Simulation summary

r2SCAN+rVV10 predicts that CaV2O2F8 in C2/m has a crystal density of 3.09 g/cm³. DFT-r2SCAN gives La3Ir8Sn in R3m a crystal density of 15.3 g/cm³. DFT-r2SCAN gives Cu3Al in P4/mmm a crystal density of 7.45 g/cm³. DFT-r2SCAN predicts that Fe6AlSi in P4/mmm (remark: elastically unstable) has a crystal density of 6.90 g/cm³.